Q: What does DFT-r2SCAN give for an In atom (neighbours O at 2.05, 2.08, 2.13, 2.15 and 2.20 Å; nearest metal Zn at 2.98 Å; 3.14 Å from the defect) at an O vacancy holding one H (charge 0; as H on metal; the missing O was bonded to 1 In, 1 Ga and 2 Zn; nearest metals Zn at 2.0 Å, Zn at 2.0 Å, Ga at 2.5 Å, In at 2.6 Å and Ga at 3.3 Å) in amorphous form of InGaZnO4 (remark: not checked against measurements; a learned potential made the glass; this method's Ga and In couplings were 30 to 70% too small in two measured radicals; the isotropic part lacks core polarization; this form is never the stable one in HSE06)?
A: The isotropic ¹¹⁵In hyperfine coupling is 48.4 MHz, the principal ¹¹⁵In hyperfine value (smallest in size) is 44.8 MHz, the principal ¹¹⁵In hyperfine value (middle in size) is 45.4 MHz and the principal ¹¹⁵In hyperfine value (largest in size) is 55.1 MHz.